When Zn2TiSnO6 (R3) is calculated with LDA, the enthalpy of mixing ΔH_mix from the R3c end members ZnTiO3 and ZnSnO3 is 13.83 meV per atom.